Computed values

## Cl2 on the (0001) face of hydroxylated hexagonal La2O3 with 10.0 OH/nm², coverage 0.83 per nm², reacted: split into 2 × Cl (on La), 1 Cl-Cl bond opened
r2SCAN+rVV10 results
remark: not checked against measurements; one of several forms of this termination; the surface is metastable, as it has a lower form; other products may be lower
E_ads for reactive adsorption from the gas phase (negative if exothermic): -2.17 eV

## clean InP(110), etch step *InF + F2(g) → *InF-F + F (on 1 P) (F2 splitting its F-F bond; once the site has reacted with 1 F2), A = 1.47 nm² per surface cell
r2SCAN+rVV10 results
remark: not checked against measurements; a barrierless path may exist; a higher saddle may lie on the way; a lower path may exist; the saddle covers only a later part of the step
Ea from the initial state of the path: 0.11 eV
saddle-point energy relative to the separated reactants: -5.90 eV

## non-crystalline In–Ga–Zn oxide with [In]:[Ga]:[Zn] = 4:2:3, O atom (bonded to 1 In, 1 Ga and 2 Zn; 2.91 Å from the defect) at an O vacancy (charge 0; the missing O was bonded to 1 In, 1 Ga and 1 Zn; nearest metals Ga at 1.6 Å, Zn at 1.7 Å, In at 2.3 Å, In at 3.0 Å and Zn at 3.1 Å)
HSE06 on r2SCAN geometries results
remark: such values missed their lab check; a learned potential made the glass
oxygen-17 quadrupolar coupling C_Q: 1.29 MHz

## the reaction CH2NH* → CHNH* + H* on Si-terminated hexagonal MoSi2(10-11)
RPBE//rev-vdW-DF2 results
remark: not checked against measurements
ΔE_rxn (species adsorbed separately): 0.12 eV

## solid Zr(C5H5)2(CH3Se)2 (CH3Se has SMILES C[Se-]), molecular crystal, space group P41212, 4 formula units per primitive cell, hypothetical packing copied from the Hf analogue
rev-vdW-DF2 results
average Zr–Se bond length: 2.646 Å
average Zr–C bond length: 2.515 Å
shortest intermolecular Se···H distance: 2.81 Å
shortest intermolecular C···H distance: 2.77 Å
minimum intermolecular C–C distance: 3.45 Å

## alpha-quartz SiO2 in P3_221, oxygen–germanium defect pair (O_i–Ge_Si), charge 0, C1 symmetry, local vibrational mode: the only one, an asymmetric O-O-Si stretch, in a phonon gap
r²SCAN results
fraction of the mode's kinetic energy localized on the defect's O atom: 0.50
fraction of the mode's kinetic energy on one O atom 1.48 Å from the defect O atom: 0.34
kinetic energy distribution (KED) fraction for one silicon atom 1.65 Å from the defect's oxygen: 0.10
inclination to the c axis of the motion of the oxygen atom in the defect: 27 deg

## anatase TiO2(101) with 3.4 HBr per nm² adsorbed on the clean surface, removal of one surface atom as H2O(g), A = 1.16 nm² per surface cell
rev-vdW-DF2//r2SCAN+rVV10 results
remark: not checked against measurements; an upper bound
ΔE_removal at the most favorable site found, with any ligands drawn from the surface: 1.27 eV

## elementary step MoBr2* + * → MoBr* + Br* on Mo(110)
r2SCAN+rVV10//rev-vdW-DF2 results
remark: this method puts whole depositions too far uphill
ΔE_rxn (species adsorbed separately): -0.15 eV

## gaseous TaO2(OH), name: hydroxodioxotantalum
r2SCAN-D4//ωB97X-D3(BJ) results
remark: not checked against measurements
first vertical ionization energy: 10.06 eV
adiabatic ionisation potential (AIP): 9.74 eV
EA_vert: 2.23 eV
adiabatic electron affinity: 2.33 eV
anion VDE: 2.56 eV

## 3C-SiC, interstitial hydrogen atom (H_i), 3C polytype, charge 0, spin 1/2, about Cs symmetry, nucleus: C with 4 Si at 1.89 Å, 6.11 Å from the atom with the most spin, mean of 3 alike
DD-PBE0 on HSE06 geometries results
remark: this charge is never the stable one; the cell is far too small for this state
A_iso(¹³C): 12.8 MHz
¹³C anisotropic hyperfine parameter b (A∥ = a + 2b): 0.02 MHz
Voronoi spin population of the atom: 0.002 electrons

## gas-phase dissociative electron attachment e⁻ + RhCp(C2H4)2 → Rh(C2H4)2 + Cp⁻
r2SCAN-D4//ωB97X-D3(BJ) results
remark: not checked against measurements
thermochemical reaction threshold ΔE(0 K): 1.76 eV

## gas-phase reaction P(SH)3 → P(SH)2 + SH
r2SCAN-D4//PBE0-D3(BJ) results
remark: not checked against measurements
BDE at 298 K: 244.2 kJ mol⁻¹

## oxygen-deficient Y-doped rutile TiO2 (4 Ti-site Y and 2 O vacancies in 8 f.u.), lowest in energy of the arrangements tried, relaxed to σij = 0, P1 space group, indexed on the ideal rutile cell with a ≤ b
GGA-PBEsol results
remark: not checked against measurements; the rutile cell is probably only metastable
cell parameter a: 4.479 Å
unit-cell dimension b: 4.984 Å
cell length c: 3.408 Å
formula unit volume Vfu: 37.39 Å^3
maximum deviation of the cell angles from 90°: 10.5 deg

## non-crystalline In–Ga–Zn oxide with [In]:[Ga]:[Zn] = 1:4:1, O atom (bonded to 2 Ga and 1 Zn; 2.92 Å from the defect) at an O vacancy holding one H (charge -1; as H on metal; the missing O was bonded to 3 Ga; nearest metals Ga at 1.8 Å, Ga at 2.2 Å, Ga at 2.4 Å, Ga at 2.8 Å and Zn at 3.2 Å)
r²SCAN results
remark: such values missed their lab check; a learned potential made the glass; it may ionize in a larger cell; metals trap two of the electrons, and in HSE06 such forms are almost never as stable as charge +1
oxygen-17 quadrupolar coupling C_Q: 5.08 MHz
η (EFG): 0.42

## adlayer of tmm on Ru(10-15), 1.35 nm² cell, tmm: trimethylenemethane
RPBE//rev-vdW-DF2 results
remark: lies above a mixture of thinner and denser layers in rev-vdW-DF2
adlayer formation energy per adsorbate at 2.2/nm², with gaseous CH4 and H2 as reference states: 3.84 eV

## a free-standing (100) film of 8 cation layers cut from tetragonal (P42/nmc) ZrO2, indexed on a 3.6 × 3.6 × 5.2 Å cell, with 1 H2O taken up on each face per 37 Å² cell
one-shot HSE06 on r2SCAN+rVV10 orbitals and geometries results
remark: the same calculation in r2SCAN+rVV10 missed its lab check; it may have no barrier to the lower form; rough, as the bare film leaves this phase; only metastable
adsorption energy per H2O relative to the bare film (negative if favorable): -1.137 eV

## nitrogen–mercury neutral-atom pair in isolation, lowest state found, referenced to the free atoms
scalar-relativistic PBE0 results
remark: not checked against measurements
pair interaction energy at an interatomic distance of 1.1 Å: 38.37 eV
pair interaction energy at an interatomic distance of 1.2 Å: 23.70 eV
pair interaction energy at an interatomic distance of 1.3 Å: 14.54 eV
pair interaction energy at an interatomic distance of 1.4 Å: 8.863 eV
pair interaction energy at an interatomic distance of 1.5 Å: 5.402 eV
pair interaction energy at an interatomic distance of 1.6 Å: 3.349 eV

## β-Si3N4(0001) with NH2 and NH coverages of 6.0 and 6.0 nm⁻², band of the N-H stretch of hydrogen-bonded NH bonded to two Si (the lower in wavenumber of 2 such; one mode per cell) at the reacting site after the step N-H* + SiMe3Cl → N-SiMe2Cl* + CH4, A_cell = 1.5 nm²
HSE06-D3(BJ) results
remark: not checked against measurements; the product may have lower forms
IR band intensity per simulation cell (electric field along the surface normal): 88 km/mol

## Pt in place of one Si atom 2.8 Å below the Si/Ti-terminated C54-TiSi2(131) surface, axes a < b < c
RPBE on rescaled rev-vdW-DF2 geometries results
remark: the same calculation in rev-vdW-DF2 missed its lab check on pure metals
Pt_Si defect formation energy with chemical potentials from solid Pt and solid Si: 0.21 eV
impurity segregation energy, E(this site) − E(same site type 4.6 Å deep): -0.47 eV

## the gas-phase dissociation BMe(OiPr) → BMe + OiPr
B2GP-PLYP-D3(BJ)//ωB97X-D3(BJ) results
remark: not checked against measurements
bond dissociation energy D_0: 4.87 eV

## bilayer of H-MoSTe (S-Mo-Te from the bottom) on WSe2 midway between AbA BcB and AbA CaC stacking, stacking written from the bottom layer up, anion sites capitalized, lattice mismatch fully accommodated by strain
RPA@PBEsol on r2SCAN+rVV10 geometries results
remark: not checked against measurements; sensitive to the layer spacing, which this method didn't relax
ΔE_tot w.r.t. AbA BcB stacking: 19.27 meV per unit cell

## IM2 (aqueous Si–Ge cleavage by OH⁻, Si(GeH3)F2-GeH3 cluster model of SiGe), 3 further explicit waters, etchant at 1 mol/L, associative path; at this point: with the bond broken and a new group on the center
ωB97M-V/SMD//B3LYP-D4 results
IAO atomic charge at the Si centre: 1.67 e
leaving Ge atom charge (IAO): -0.40 e
Si-O WBO (newly formed bond): 0.84

## solid Al(C3H9As)Br3 (C3H9As has SMILES C[As](C)C), molecular solid, P21/m, 2 f.u. per primitive cell, assumed isostructural with the gallium analogue
r2SCAN-D4//rev-vdW-DF2 results
remark: the same calculation in rev-vdW-DF2 missed its lab check on differences between like compounds; melting and decomposition are ignored; this method overstates metal-organics' vapor pressures, on average over tenfold
log₁₀(P_sat/Pa) at 25 °C: -0.2
log₁₀(P_sat/Pa) at 75 °C: 2.1
log₁₀(P_sat/Pa) at 125 °C: 3.8
log₁₀(P_sat/Pa) at 175 °C: 5.1
sublimation temperature at 1 Torr vapor pressure: 349 K

## Ru(CH2C(CH)CH2)(CO)3/RuAl(100) (Al-terminated)
rev-vdW-DF2 results
q_ads (Bader): -2.71 e
ΔΦ (after minus before adsorption) at one adsorbate per 1.61 nm²: 0.82 eV
highest harmonic vibrational frequency of the adsorbate: 3071 1/cm

## O_i in a-In-Ga-O (In:Ga = 1:5), site-averaged
HISS results
remark: a learned potential made the glass; not checked against measurements, and a related check on crystals missed
transition level (2-/0) below Ec: 1.75 eV
transition level (2-/0) above Ev: 2.37 eV

## the aqueous cleavage of the Si-Sn bond of SiF3-SnH3 (a cluster model of SiGeSn) by HF, 3 further explicit waters, etchant at 1 mol/L, associative path
ωB97M-V/SMD//B3LYP-D4 results
remark: this method missed its lab check; the change with temperature is unreliable
ΔG‡ at 80 °C (maximum rise in G from the reactants or any prior minimum): 69.7 kJ mol⁻¹
log10 of the per-bond transition state theory rate in s⁻¹ at 80 °C in 1 M etchant: 2.6

## the aqueous cleavage of the Si-O bond of Si(OH)2F-OSi(OH)3 (a cluster model of SiO2) by water (helped by acetic acid), 3 further explicit waters, etchant at 1 mol/L, associative path
ωB97M-V/SMD//B3LYP-D4 results
remark: this method missed its lab check
relative Gibbs energy of the pre-reactive complex (25 °C, separated reactants as zero): -0.2 kJ mol⁻¹
Gibbs free energy change at 25 °C from the separated reactants to transition state 1 (Si-O bond-forming step): 30.5 kJ mol⁻¹
G_rel of the 1st intermediate (adduct, T = 25 °C, referenced to separated reactants): 27.8 kJ mol⁻¹
relative Gibbs energy of TS2 (2 H transfers, 25 °C, separated reactants = 0): 55.0 kJ mol⁻¹
ΔG of the second intermediate vs. separated reactants (adduct, 25 °C): 45.0 kJ mol⁻¹
free energy of the third transition state (Si-O bond breaking) with respect to the isolated reactants at 25 °C: 47.6 kJ mol⁻¹

## zinc-blende GaAs in F-43m, Ga on As's site, charge -1, spin 1/2, about C3v symmetry, nucleus: As with 4 Ga at 2.44 to 2.48 Å, 3.95 Å from the atom with the most spin, mean of 3 alike
DD-PBE0 on HSE06 geometries results
remark: the isotropic part lacks core polarization
A_iso(⁷⁵As): 32.7 MHz
axial component T of the As-75 hyperfine tensor (A∥ = a_iso + 2T): 13.4 MHz

## complex of ZrHF3 with AlH2F formed when ZrF4 and AlH3 exchange ligands in the gas phase, calculated as a singlet
ωB97X-D3(BJ) results
Zr-F internuclear distance for the bond broken in going from reactants to products: 2.16 Å
Zr-F Mayer bond order (bond broken by the reaction): 0.36
Al-H internuclear distance for the bond broken in going from reactants to products: 4.04 Å
Al-H Mayer bond order (bond broken by the reaction): 0.00
r_Zr–H (bond formed during the reaction): 1.83 Å
bond order (Mayer) of the Zr–H bond formed on going from reactants to products: 0.98

## gaseous iPr, name: isopropyl radical
ωB97M-V//ωB97X-D3(BJ) results
C 2p AO contribution to the ionized MO (vertical ionization): 80 %
H 1s AO contribution to the ionized MO (vertical ionization): 19 %
r.m.s. radius of the orbital that loses an electron on vertical ionisation: 1.5 Å

## clean NiSi(010) surface (indexed in Pnma with b as the shortest axis), Cl atom (bonded to Si of the surface) of reacted SiH2Cl2 (split into ClH2Si (on Ni and Si) and Cl (on Si)), adsorption density 0.89 nm⁻²
PBEsol ΔSCF on r2SCAN+rVV10 geometries results
remark: its lab check passed, but had no case like this; the thin slab distorts; the surface is metastable, as it has a lower form; other products may be lower
Cl 2p3/2 core-level binding energy (CLBE, Fermi-level reference, aligned to one measured peak): 198.78 eV

## gaseous TaH4⁺, singlet, cation of: tantalum tetrahydride
ωB97X-D3(BJ) results
centre-to-ligand Ta–H distance: 1.728 Å
minimum bond angle θ(H–Ta–H): 109 deg
max. bond angle H-Ta-H: 110 deg